DFT results

## ordered Zr0.5Ti0.5Se2 in P2/m, no. 10, neutral V(Zr), Zr-rich
r2SCAN+rVV10 results
E_form: 6.84 eV

## 2H-tungsten(IV) selenide, Ag(W)
HSE06 results
ZPL of the conduction-band-to-defect transition (initial charge state 0): 0.83 eV
lattice reorganization energy λ (e⁻ capture, initial q = 0): 0.10 eV
avg. phonon energy (e⁻ capture at q = 0): 22 meV
lower-bound Huang-Rhys factor for capture of an electron by the defect with charge 0: 4.6
configuration-coordinate crossing-point barrier for electron capture by the 0 charge state: 1.27 eV
vertical emission energy for radiative electron capture by the 0 state: 0.73 eV